When a β-AlGaO$_3$/β-Al$_{0.75}$In$_{0.25}$GaO$_3$ heterostructure, (001) orientation, at the in-plane lattice constant of β-Al$_{0.75}$In$_{0.25}$GaO$_3$ is calculated with a dielectric-dependent hybrid + spin-orbit coupling, the electron barrier from the first layer into the second is -0.482 eV, the calculated first layer's gap is 6.041 eV and the calculated second layer's gap is 5.496 eV. We ran r2SCAN+rVV10 on P63/mmc PdTe(10-10) on P-4m2 AlInAs2(112) [zincblende (110)] (remark: this method failed a lab check: work of separation) and found that its work of separation is 1.01 J/m².